Mg2In3CrS8 in R-3m
functional: derived from Berry phases for the Born charges (r²SCAN)
average Born effective charge of In: 3.30 e